Simulation summary

Compound	Space group	Functional	⟨q_Bader⟩(Sc) [e]	⟨q_Bader⟩(Ga) [e]	⟨q_Bader⟩(S) [e]
ScGaS2	P63/mmc	DFT-r2SCAN	1.85	0.66	-1.26